a collision-limit estimate on PBE0-D3(BJ) run on gas-phase reaction AlH → Al + H (remark: not checked against measurements) finished: log10 of an upper bound on the high-pressure rate constant in s⁻¹ (200 °C) = -15.9, log10 of an upper bound on the high-pressure rate constant in s⁻¹ (300 °C) = -10.4, log10 of an upper bound on the high-pressure rate constant in s⁻¹ (400 °C) = -6.6
r2SCAN+rVV10 run on one H2 molecule on free-standing graphene with a 21.8° tilt boundary of pentagons and heptagons, physically adsorbed finished: largest displacement of an atom of the sheet = 0.02 Å, net spin moment = 0.00 μB
r2SCAN+rVV10 run on bare Cu(111) slab, reaction Et2S → C4H9S* + H* (by C-H scission; Et2S = diethyl sulfide), 0.88 nm² periodic slab model finished: Bader charge of the reacting C atom at the transition state = -0.24 e, Bader charge of the reacting H atom at the transition state = -0.10 e
DFT (r2SCAN) run on amorphous indium-gallium oxide (1:5 In:Ga), Ga atom (bonded to 4 O; to 5 O without the defect; 2.69 Å from the defect) at interstitial H (charge -1; as a hydroxyl; nearest metals Ga at 2.4 Å, Ga at 2.7 Å, In at 2.7 Å, Ga at 2.9 Å and Ga at 3.6 Å) (remark: such values missed their lab check; a learned potential made the glass; metals trap two of the electrons, and in HSE06 such forms are almost never as stable as charge +1; includes a lasting rearrangement of the glass) finished: quadrupole coupling C_Q of ⁷¹Ga = -23.2 MHz, field-gradient asymmetry η = 0.61